an extra W atom in hydrogenated amorphous silicon carbonitride (SiCN:H) with 39% H, charge +2, Fermi level at mid-gap, mean over cells' lowest sites by DD-PBE0 on r²SCAN geometries (remark: not checked against measurements; the glass is a bond-switching model; the glass settled further in some cells) → solution energy relative to an isolated W atom -1.86 eV
IrSi (Pnma), manganese on the iridium site, chemical potentials bounded by the elemental phases or spontaneous vacancy formation, competing compounds not considered by RPBE on r²SCAN geometries (remark: not checked against measurements) → solution energy of Mn under Ir-rich conditions, relative to bulk Mn 0.47 eV, solution energy of Mn under Si-rich conditions, relative to bulk Mn -0.86 eV